Calculations on the (010) 180° domain wall in orthorhombic Pca21 Hf₀.₉₄₄Y₀.₀₂₈Nb₀.₀₂₈O₂ (no phase flip of the tetragonal pattern, polar layers coincident across the wall, a single random decoration of 216 lattice sites) with r²SCAN+rVV10 (remark: not checked against measurements; its three steps pass no Nb) yield a mean barrier for the wall to move one step, held flat (with oxygen staying in its cation tetrahedron) of 74 mJ/m².